Simulation summary

crystal, space group, theory, remark, maximum local moment m_max [μ_B], J_s [T], Fermi-level spin polarization magnitude [%], energetic preference for ferromagnetism over the lowest-lying alternative ordering [meV per magnetic atom]
RbMn4S8, R-3m, DFT (r2SCAN), the magnetic order is undecided, 3.47, 0.18, 44, -14